DFT results

According to r2SCAN+U, MoO3 in No. 130 has a magnetization M of 0.00 μB per atom.

According to r2SCANh, YPtAs in No. 194 has a theoretical bandgap energy of 0.00 eV.